First-principles data

Q: What does DFT-r2SCAN give for BaSr2Cu3O6 in P4/mmm?
A: The calculated bandgap is 0.00 eV.